{"formula": "CH3CH(a) → CH2CH(a) + H(a) on the Ir(100) facet", "xc": "optB88-vdW//rev-vdW-DF2", "remark": "not checked against measurements", "reaction energy E_rxn, non-interacting separate adsorbates [eV]": -0.34}